Calculated properties

| formula | symmetry | system | functional | remark | result |
|---|---|---|---|---|---|
| (111) face of bare aluminum | - | ordered monolayer of the amine C10H6F17N (R-NH2 → RNH2*, R = 1H,1H,2H,2H-perfluorodecyl), 2.42 molecules per nm², 1 per cell | optB88-vdW on rev-vdW-DF2 geometries | this kind of calculation missed its lab check; such changes were mostly too negative; noisy by about 0.05 eV; a thicker slab binds a little more weakly | change in work function after coating (Δφ) -1.18 eV |
| Be diffusion in bulk Rh | - | - | r2SCAN | this method missed its lab check | energy of Be in the substitutional position above its ground-state configuration there 0.00 eV; energy of the Be_Rh–V_Rh pair relative to the most stable Be state there 1.79 eV; Be interstitial(cy) energy relative to the Be ground-state configuration there 1.32 eV |
| 3C-SiC | - | Rh-on-Si substitution (RhSi), 3C polytype, charge 0, spin 1/2, about C3v symmetry, nucleus: C with 3 Si at 1.86 Å and 1 Rh at 2.03 Å, 2.03 Å from the atom with the most spin | DD-PBE0 on HSE06 geometries | - | A_iso(¹³C) 19.5 MHz; b(¹³C) (where A∥ = a + 2b) 16.5 MHz; Voronoi spin population of the atom 0.170 electrons |
| tetragonal HfSiO4 | I41/amd | Sc-on-Hf substitution (ScHf), charge +1, spin 1, about C1 symmetry, nucleus: Si with 4 O at 1.60 to 1.67 Å, 3.28 Å from the atom with the most spin | DD-PBE0 on HSE06 geometries | a lower, rearranged state exists; the isotropic part lacks core polarization | isotropic ²⁹Si hyperfine parameter A_iso 12.9 MHz; anisotropic part b of the silicon-29 hyperfine interaction (where A∥ = a + 2b) -0.38 MHz |
| bixbyite In2O3 | Ia-3 | Te on O's site, net spin 0 μB at charge +2 and 1 μB at charge +1 | HISS | one charge is never the lowest (negative U); this method missed its lab check | trap level Et − Ev (+/2+) 2.88 eV; trap depth Ec − Et (+/2+) 0.66 eV |
| gaseous GaCl(NEt2) | - | name: chloro(diethylamido)gallium | CCSD(T)//ωB97X-D3(BJ) | not checked against measurements | first vertical ionization energy 8.16 eV; vertical electron affinity (VEA) 1.66 eV; EA (adiabatic) 2.38 eV; vertical detachment energy (VDE) of the anion 2.98 eV |
| amorphous In-Ga oxide (In:Ga = 2:1) | - | O atom (bonded to 1 In and 2 Ga; 3.12 Å from the defect) at an O vacancy holding one H (charge -1; as H on metal; the missing O was bonded to 1 In and 2 Ga; nearest metals Ga at 1.7 Å, Ga at 1.9 Å, In at 1.9 Å, In at 3.2 Å and In at 3.3 Å) | LAK on r2SCAN geometries | such values missed their lab check; a learned potential made the glass; it may ionize in a larger cell; metals trap two of the electrons, and in HSE06 such forms are almost never as stable as charge +1 | oxygen-17 quadrupolar coupling C_Q 4.84 MHz |
| (0001)-oriented wurtzite-phase ZnO, surface-hydroxylated to 5.6 bridging OH groups/nm² | - | C atom (in C2H5; bonded to 2 H and C, and to Zn of the surface) of reacted GaEt3 (split into C4H10Ga (on O) and C2H5 (on Zn)), coverage 0.92 per nm² | HSE06 ΔSCF on r2SCAN+rVV10 geometries | not checked against measurements; the slab has an unscreened polarization field; other products may be lower | CLS of C 1s relative to C bonded to 2 H, C and Ga in triethylgallium vapour -3.34 eV |
| ligand redistribution TiHBr3(g) + SiH4(g) → TiH2Br2(g) + SiH3Br(g) | - | - | PW6B95-D3(BJ)//ωB97X-D3(BJ) | not checked against measurements | ΔH of reaction at 298 K 117.2 kJ mol⁻¹ |
| [Ru(C3H2O4)3]³⁻(aq) | - | octahedral, doublet, ligand bound by 6 carboxyl O; ligand, in any protonation state: malonate | B3LYP-D4/C-PCM with 12 explicit outer waters | - | dav(Ru–O_carboxyl) 2.038 angstrom; number of H-bonds donated to outer-shell waters 0.00; number of solute–outer water hydrogen bonds with the solute as acceptor 12 |
| amorphous ternary oxide containing indium and zinc in a mole ratio of 2 to 1 | - | Zn atom (bonded to 4 O; 3.08 Å from the defect) at interstitial H (charge -1; as H on metal; nearest metals In at 1.8 Å, In at 2.0 Å, Zn at 2.9 Å, Zn at 3.1 Å and In at 3.4 Å) | HSE06 on r2SCAN geometries | such values missed their lab check; a learned potential made the glass; usually not the lowest form at this charge | ⁶⁷Zn quadrupole coupling constant (C_Q) 18.3 MHz |
| N(CH3)2(ads) on (Al,Rh)-terminated RhAl(110) with preadsorbed Al (15.8 nm⁻²) | - | 1.01 nm² cell | rev-vdW-DF2 | the surface itself rearranges | work-function difference between the surface with and without the adsorbate -0.65 eV; top harmonic vibrational frequency of the adsorbed species 2997 1/cm |
| gas-phase reaction of Sb(N(CH3)2)3 with HCl to form Sb(N(CH3)2)2Cl and HN(CH3)2 | - | - | ωB97X-D3(BJ) | - | r(Sb–N) of the reacting bond in the first reactant 2.01 angstrom; Sb-N Mayer BO (reacting bond, reactant 1) 0.89; Sb partial charge in the first reactant (Hirshfeld scheme) 0.45 e; length of the reacting H–Cl bond in the second reactant 1.28 angstrom; MBO of the reacting H–Cl bond in reactant 2 0.99 |
| cubic ordered In0.25Al0.75As | P-43m | K-on-Al substitution (KAl), an ordered alloy | r2SCAN with HSE06 band edges + a polaron self-interaction correction | - | trap level Et − Ev (2−/−) 1.23 eV; trap depth Ec − Et (2−/−) 0.92 eV |
| Pd | Fm-3m | Br trapped at a vacancy, Br next to 12 Pd, including the vacancy's formation, Br taken from HBr with release of H2 | r2SCAN+rVV10 on rescaled r2SCAN geometries | not checked against measurements; run without spin, though r2SCAN would give the crystal moments | solution energy without ZPE correction 1.54 eV; energy of solution corrected for zero-point vibrations using r2SCAN frequencies 1.52 eV |
| MoOF4* → MoF4* + O* on Mo(110) already carrying 10.7 × 10¹⁴ F adatoms/cm² | - | 1.12 nm² cell | harmonic transition-state theory on r2SCAN+rVV10//rev-vdW-DF2 | the same calculation in rev-vdW-DF2 missed its lab check on clean surfaces' barriers; the layer has a lower arrangement that the search missed; the layer rearranges into a higher form than its reference, and a lower one may exist; the barrier may be far too high, as the top wasn't joined to the reactant; no saddle, as the path falls straight to the products; may be too fast, as any rise to the separated fragments isn't counted | log10(sr) at 300 °C, with sr the reactive sticking coefficient without blocking by the layer 0.0 |